Simulation summary

PBEsol ΔSCF on r²SCAN geometries predicts that a Mo atom (bonded to 1 O at 2.06 Å and 9 Mo at 2.59 to 3.24 Å; 4.3 Å from the defect's centre; in the electrode's outer plane) at N on O's site (1.0 Å outside the electrode's outer plane) in a stack of Mo(110)/amorphous Al2O3/Mo(110) with an excess of 6.2 O atoms nm⁻² (remark: atoms' shifts narrowly missed their lab check; one small model of the interface; the stack has a lower, rebuilt form; includes a wider rearrangement of the stack; atoms move off their sites) has a core-level Mo 3d binding-energy shift (relative to the same atom without the defect) of -0.31 eV, an initial-state part of the Mo 3d shift (relative to the same atom without the defect) of -0.37 eV and a final-state (screening) part of the Mo 3d shift (relative to the same atom without the defect) of 0.06 eV.